V2SiO4 (Pnma) / r2SCAN+U / root-mean-square displacement of V along one axis at 0 K: 0.040 Å / root-mean-square displacement of Si along one axis at 0 K: 0.040 Å / root-mean-square displacement of O along one axis at 0 K: 0.052 Å
Si2 Y1 (C2/m, #12) / DFT-r2SCAN / root-mean-square displacement of Y along one axis at 0 K: 0.037 Å / root-mean-square displacement of Si along one axis at 0 K: 0.050 Å
Ag2MgSiS4 (I-42m) / DFT-r2SCAN / root-mean-square displacement of Ag along one axis at 0 K: 0.056 Å / root-mean-square displacement of Mg along one axis at 0 K: 0.063 Å / root-mean-square displacement of Si along one axis at 0 K: 0.049 Å / root-mean-square displacement of S along one axis at 0 K: 0.054 Å
Ag1 K1 O6 P2 (P21/c, #14) / DFT-r2SCAN / root-mean-square displacement of K along one axis at 0 K: 0.065 Å / root-mean-square displacement of Ag along one axis at 0 K: 0.050 Å / root-mean-square displacement of P along one axis at 0 K: 0.047 Å / root-mean-square displacement of O along one axis at 0 K: 0.066 Å
Ca5 Mn1 Se6 (C2/m, #12) / r2SCAN+rVV10 / root-mean-square displacement of Ca along one axis at 0 K: 0.051 Å / root-mean-square displacement of Mn along one axis at 0 K: 0.057 Å / root-mean-square displacement of Se along one axis at 0 K: 0.043 Å
Au1 F4 Li1 (C2/c, #15) / DFT-r2SCAN / root-mean-square displacement of Li along one axis at 0 K: 0.090 Å / root-mean-square displacement of Au along one axis at 0 K: 0.035 Å / root-mean-square displacement of F along one axis at 0 K: 0.067 Å
Bi2 Sn1 Te4 (R-3m, #166) / r2SCAN+rVV10 / root-mean-square displacement of Bi along one axis at 0 K: 0.039 Å / root-mean-square displacement of Sn along one axis at 0 K: 0.045 Å / root-mean-square displacement of Te along one axis at 0 K: 0.041 Å
Ge1 Mn1 Sc1 (P-62m, #189) / DFT-r2SCAN / root-mean-square displacement of Sc along one axis at 0 K: 0.046 Å / root-mean-square displacement of Mn along one axis at 0 K: 0.044 Å / root-mean-square displacement of Ge along one axis at 0 K: 0.040 Å